First-principles data

IrRhAl2 [P4/mmm], 1 + 1 superlattice by PBE => calculated band gap Eg 0.0 eV
α-Tl, at 1 GPa by r2SCAN+D4 => calculated band gap Eg 0.0 eV [experiment: Tl (P63/mmc) at ambient pressure: band gap 0 eV (a metal, no gap)]
rock salt CdSe by PBEsol => calculated band gap Eg 0.0 eV [experiment: CdSe (P63mc): band gap 1.74 eV (300 K)]
Cs2GeH6 [Fm-3m] by LDA => calculated band gap Eg 1.3 eV